Calculated properties

r2SCAN gives Ca$_3$Ga$_2$Ge$_3$O$_{12}$ (space group #230) a linear pressure coefficient of E$_g$ of 50.8 meV/GPa, a theoretical derivative of the band gap with respect to ln V of -7.52 eV, a theoretical dE_g^dir/d ln V of -7.52 eV and an incompressibility K of 148 GPa. Experiment gives it a bulk modulus of 165 GPa (garnet, single crystal, from measured elastic constants, Brillouin scattering).
r²SCAN+U gives Co$_2$O(PO$_4$) (space group #15) a linear pressure coefficient of E$_g$ of -5.0 meV/GPa, a theoretical derivative of the band gap with respect to ln V of 0.76 eV, a theoretical dE_g^dir/d ln V of 0.76 eV, a relative change in magnetic moment per unit volumetric strain, (dM/M)/(dV/V) of 0.06 and an incompressibility K of 153 GPa.
r²SCAN+U predicts that the barium terbium nickel oxide BaTb$_2$NiO$_5$ (space group #71) (remark: 4f levels left out; 4f moments left out) has a linear pressure coefficient of E$_g$ of -29.6 meV/GPa, a theoretical derivative of the band gap with respect to ln V of 4.30 eV, a theoretical dE_g^dir/d ln V of 3.38 eV, a relative change in magnetic moment per unit volumetric strain, (dM/M)/(dV/V) of 0.04 and an incompressibility K of 145 GPa.
r2SCAN gives Sr2Al6O11 (space group Pnnm) a linear pressure coefficient of E$_g$ of 54.9 meV/GPa, a theoretical derivative of the band gap with respect to ln V of -6.63 eV, a theoretical dE_g^dir/d ln V of -6.59 eV and an incompressibility K of 121 GPa.
r2SCAN predicts that GeTe2O6 (space group C2/c) has a linear pressure coefficient of E$_g$ of -34.0 meV/GPa, a theoretical derivative of the band gap with respect to ln V of 0.18 eV, a theoretical dE_g^dir/d ln V of 0.48 eV and an incompressibility K of 5.2 GPa.
r2SCAN predicts that RhSbSe3 (space group Pnma) has a linear pressure coefficient of E$_g$ of -36.9 meV/GPa, a theoretical derivative of the band gap with respect to ln V of 1.57 eV, a theoretical dE_g^dir/d ln V of 1.02 eV and an incompressibility K of 42.5 GPa.
r²SCAN+rVV10 predicts that Rb$_2$PtSeS (space group #44) has a linear pressure coefficient of E$_g$ of 12.8 meV/GPa, a theoretical derivative of the band gap with respect to ln V of -0.46 eV, a theoretical dE_g^dir/d ln V of -1.15 eV and an incompressibility K of 35.9 GPa.
r²SCAN+rVV10 predicts that RbSrNbS4 (space group P21/m) has a linear pressure coefficient of E$_g$ of -64.0 meV/GPa, a theoretical derivative of the band gap with respect to ln V of 1.30 eV, a theoretical dE_g^dir/d ln V of 1.08 eV and an incompressibility K of 20.3 GPa.